{"compound": "TiNbCr4", "space_group": "F-43m", "method": "r2SCAN", "formation energy [eV atom⁻¹]": 0.09}
{"compound": "In4BiSb3", "space_group": "I4mm", "system": "P = 2 GPa", "method": "LDA", "mean atomic volume [Å^3/atom]": 26.6}